Simulation summary

Dy-doped antipolar orthorhombic Pbca ZrO₂ with 12.5% Dy on the cation sites and 3.12% charge-compensating O vacancies on the O sites, 0 GPa, Zr₂₈Dy₄O₆₂ quasirandom supercell, single configuration by r2SCAN+rVV10 → average QTAIM atomic charge of Dy 2.20 e, average QTAIM atomic charge of Zr 2.68 e, average QTAIM atomic charge of O -1.35 e